ordered Sn0.625Ge0.375O [P4mm], (001) in-plane biaxial strain of +0.75% | rev-vdW-DF2 | electron effective mass: 0.28 m₀
BiCu2ScSe4 [Amm2] | DFT-r2SCAN | electron effective mass: 0.36 m₀